Computed values

1. C26H17I2NO4 [P-1]: rVV10 density 1.928 g/cm³, mean distance to the nearest neighbour 1.209 Å, lattice constant a 9.411 Å, lattice constant b 9.905 Å, lattice constant c 13.11 Å, mean distance from the I site to its first shell of neighbours 2.120 Å